When La12Ni5Sn in Immm is calculated with r2SCAN, the N(EF) including spin-orbit coupling is 0.89 per eV per atom.
We ran r²SCAN+rVV10 on La3CuSnSe7 in P63 and found that its band-gap shift per unit pressure is 0.3 meV/GPa, its computed band gap volume deformation potential is -0.02 eV, its computed direct-gap volume deformation potential aV is -0.12 eV and its bulk modulus −V(∂P/∂V) is 54.5 GPa.
We ran r2SCAN on rock salt YbS in Fm-3m and found that its bulk/shear modulus ratio is 1.22, its vl is 4.23 km s⁻¹, its speed of sound (transverse waves) is 2.64 km s⁻¹, its average acoustic velocity is 2.91 km s⁻¹, its ΘD is 312 K and its minimum lattice thermal conductivity κ_min is 0.69 W/(m·K).
When Y5Rh4Pd in P4/mmm is calculated with r2SCAN, the interband ε2 at 0.5 eV is 73, the interband ε2 at 0.75 eV is 43, the interband ε2 at 1 eV is 27, the interband ε2 at 1.25 eV is 20, the interband ε2 at 1.5 eV is 14 and the interband ε2 at 2 eV is 9.0.
We ran r²SCAN shifted to the HSE06 gap on Cu4CdZnSn2S8 in P-42m and found that its refractive index in the long-wavelength limit is 2.80, its ε_inf is 7.86, its refractive index at 589 nm is 3.04, its long-wavelength birefringence is 0.153, its double refraction for 589 nm light is 0.167 and its absorption threshold for vertical transitions at α = 1 μm⁻¹ is 1.16 eV.
We ran r²SCAN+U+rVV10 on LiFe2Cl6 in C2 and found that its mean Bader charge on lithium atoms is 0.92 e, its mean Bader charge on iron atoms is 1.46 e and its mean Bader charge on chlorine atoms is -0.64 e.
When SrRh2O6 in P-31m is calculated with r2SCAN, the band-gap shift per unit pressure is -12.6 meV/GPa, the computed band gap volume deformation potential is 1.18 eV, the computed direct-gap volume deformation potential aV is 1.19 eV, the log-log slope of magnetic moment versus volume is 0.31 and the bulk modulus −V(∂P/∂V) is 94.3 GPa.
We ran r2SCAN on SrCu2Al2 in I4/mmm and found that its Cu 3d orbital occupancy per atom is 9.8, its DOS-weighted average of E − EF over occupied Cu 3d states is -3.27 eV, its Al 3p orbital occupancy per atom is 2.6 and its DOS-weighted average of E − EF over occupied Al 3p states is -2.74 eV.
When CsRbOsF6 in P312 is calculated with r2SCAN, the formation energy is -2.5 eV/atom.
We ran r²SCAN shifted to the HSE06 gap on LiYSiO4 in P21/c and found that its refractive index in the long-wavelength limit is 1.70, its ε_inf is 2.89, its refractive index at 589 nm is 1.72, its long-wavelength birefringence is 0.025, its double refraction for 589 nm light is 0.027 and its Vd is 64.
When AgCu2GeSe4 in I-42m is calculated with r2SCAN, the mean Bader charge on silver atoms is 0.34 e, the mean Bader charge on copper atoms is 0.47 e, the mean Bader charge on germanium atoms is 0.96 e and the mean Bader charge on selenium atoms is -0.56 e.
When Ca2IrZn7 in P-4m2 is calculated with r2SCAN, the computed band gap with SOC is 0.00 eV.
We ran r2SCAN on SrAu6Zn in P4/mmm and found that its Zn quadrupolar coupling magnitude is 7.43 MHz and its highest NQR transition frequency for Zn is 2.23 MHz.
When KSrReH9 in Pnma is calculated with r2SCAN, the ε′(633 nm) is 1.4 and the ε″(633 nm) is 3.2.
When EuCuGa3 in I4mm is calculated with r2SCAN, the K0 is 74 GPa.
When Tb2Mg3Ni2 in Cmmm is calculated with r2SCAN, the ε′(633 nm) is -10 and the ε″(633 nm) is 18.